Computed values

[r²SCAN+rVV10] Cs5Cd2Tl11 [Cm]: density = 7.61 g/cm³, energy above competing phases = 26 meV/atom, cohesive energy = 1.96 eV/atom, states at Fermi level = 0.28 per eV per atom
[r2SCAN] orthorhombic silver zinc gallium telluride (AgZn₂GaTe₄) [Pmn2₁, no. 31]: energy of formation = -0.4 eV per atom